Calculated properties

With r2SCAN+rVV10, we obtain for the reaction Hf(CO)2* + 4 F* → Hf vacancy + HfF4(CO)2(g) at a top Hf atom (originally bonded to 6 F; already out on the surface, 6.3 Å from its lattice site) on fluorinated (-111) facet of m-HfO<sub>2</sub> carrying 18.3 F per square nanometre (after surface restructuring, in a cell of 1.31 nm²) (remark: not checked against measurements; the surface has many rebuilt forms, and lower ones may exist; the surface is metastable, as it has a lower form) a desorption energy of the volatile etch product of 2.97 eV.